Computed values

1. amorphous In-Ga-Zn-O (In:Ga:Zn = 3:2:1), O atom (bonded to 3 Ga; 2.48 Å from the defect) at interstitial H (charge -1; as a hydroxyl; nearest metals Ga at 2.3 Å, Ga at 2.6 Å, Zn at 2.6 Å, Ga at 2.7 Å and In at 2.9 Å): DFT (r2SCAN) (remark: such values missed their lab check; a learned potential made the glass; it may ionize in a larger cell; metals trap two of the electrons, and in HSE06 such forms are almost never as stable as charge +1) ¹⁷O NMR quadrupolar coupling parameter C_Q 5.48 MHz, electric field gradient asymmetry parameter 0.13
2. anatase TiO₂(001) fluorinated to 4.7 terminal F per nm², following replacement of 3.1 O per nm² with 2 F apiece, 1.28 nm² cell: rev-vdW-DF2//r2SCAN+rVV10 (remark: a rebuilt layer, which a real surface needn't reach) ΔV_vac relative to the unmodified surface, referenced to the bulk-like potential in the slab interior 0.26 eV
3. clean RuAl(110), ordered monolayer of the phosphonic acid C6H6F9O3P (R-PO(OH)2 → RPO3H* + ½ H2, R = 1H,1H,2H,2H-perfluorohexyl), 3.19 molecules per nm², 2 per cell: rev-vdW-DF2 (remark: this kind of calculation missed its lab check; r2SCAN+rVV10's magnetism here may be an artefact) monolayer thickness d between the uppermost atoms of the uncoated substrate and of the molecules, neglecting H 9.8 Å
4. α-cristobalite SiO₂(101) surface with 4.9 single silanol groups/nm², reaction O-SiHCl2* + H2O → O-SiCl2(OH)* + H2 (co-reactant's ligand exchange; following O-H* + SiHCl3 → O-SiHCl2* + HCl; the grafted Si is bonded to one O of the surface), 1.63 nm² cell: rev-vdW-DF2//r2SCAN+rVV10 (remark: r2SCAN+rVV10 missed its lab check on barriers) activation energy E_a measured from the adsorbed state 1.27 eV, relative energy of the TS (separated reactants = 0) 0.60 eV, E(TS) − E(adsorbed products) 1.75 eV
5. cubic ZnTe, Zn-site Ni, net spin 2 μB at charge 0 and 1 μB at charge -1: hybrid DFT (HSE06) (remark: such values missed their lab check) emission linewidth at 0 K for electron capture by the 0 charge state 0.11 eV, PL band width W(0 K) for hole capture by the -1 state 0.12 eV
6. amorphous InGaZnO4, In atom (bonded to 5 O; 2.68 Å from the defect) at an O vacancy holding two H (charge 0; as one H on metal and a hydroxyl; the missing O was bonded to 3 In; nearest metals In at 2.0 Å, In at 2.2 Å, In at 2.3 Å, Zn at 3.0 Å and In at 3.2 Å): DFT (r2SCAN) (remark: not checked against measurements; a learned potential made the glass; includes a lasting rearrangement of the glass; with the core hole its sign may differ) ΔE_B(In 1s, initial state) with respect to the pristine-film In average 0.32 eV, defect-induced initial-state shift in the In 1s binding energy of the same atom 0.17 eV
7. monoclinic HfO2 (P21/c), Ca on Hf's site next to interstitial Cu, charge 0, spin 1/2, about C1 symmetry, nucleus: Hf with 7 O at 2.00 to 2.27 Å, 3.74 Å from the atom with the most spin: hybrid DFT (HSE06) (remark: hardly checked against measurements for such a metal; the isotropic part lacks core polarization) smallest-magnitude principal value of the ¹⁷⁷Hf hyperfine tensor 3.38 MHz, intermediate-magnitude principal value of the ¹⁷⁷Hf hyperfine tensor 3.45 MHz, ¹⁷⁷Hf A-tensor eigenvalue of largest magnitude 5.73 MHz
8. splitting of surface-bound N₂H₄ into 2 surface-bound NH₂ fragments on molybdenum(321) with a pre-existing iodine coverage of 6.3 atoms per nm², 1.11 nm² cell: rev-vdW-DF2 (remark: this method missed its lab check on clean surfaces' barriers; the barrier may be too high, as the path starts above the reactants' lowest state) activation energy from the adsorbed reactant 0.71 eV, reverse E_a relative to isolated adsorbed products 3.41 eV, coverage-induced shift of the transition-state energy from its clean-surface value, both relative to the gas phase 1.04 eV
9. hexagonal GaN, complex formed by N-site O and Ga-site Fe, charge +1, spin 5/2, about Cs symmetry, nucleus: Ga with 4 N at 1.94 to 1.96 Å, 3.18 Å from the atom with the most spin, mean of 2 alike: hybrid DFT (HSE06) (remark: the isotropic part lacks core polarization) A_iso(⁶⁹Ga) 6.45 MHz, axial hyperfine coupling constant b of ⁶⁹Ga (with A∥ = a + 2b) 1.17 MHz
10. C54-TiSi₂(111) surface step SiCl₄(a) → SiCl₃(a) + Cl(a) (Si-terminated, 3.7 CH₃CH(CH₃)O/nm² preadsorbed), 1.36 nm² cell: harmonic transition-state theory on r2SCAN+rVV10//rev-vdW-DF2 (remark: the same calculation in rev-vdW-DF2 missed its lab check on clean surfaces' barriers; the surface itself rearranges; the barrier may be too low, as DFT didn't follow the whole path; may be too fast, as any rise to the separated fragments isn't counted) log10 of the forward rate coefficient in s⁻¹ at 200 °C 1.1, log10 of the forward rate coefficient in s⁻¹ at 300 °C 3.2, log10 of the forward rate coefficient in s⁻¹ at 400 °C 4.8, log10 of the unblocked reaction probability per gas-surface encounter at 300 °C (no blocking by the layer) -8.6
11. unpassivated β-Si₃N₄ (101̄0) surface, etch step CH2F2(g) → CH2F (on 1 N) + F (on 1 Si), with the surface's N-Si parted (CH2F2 breaking its C-F bond), 1.32 nm² cell: r2SCAN+rVV10 (remark: not checked against measurements) reaction barrier relative to the initial structure of the pathway 0.02 eV, relative TS energy (separated reactants = 0) -0.96 eV, backward activation energy E_a,b 3.97 eV
12. extra Ni atom in OSG (SiCOH) in which one quarter of the bridges are CH₂, mean over cells' lowest sites: PBEsol on r2SCAN geometries (remark: not checked against measurements; the glass is a bond-switching model) charge-state transition level (+/0) referenced to the VBM 1.93 eV, charge-state transition level (0/-) referenced to the VBM 4.24 eV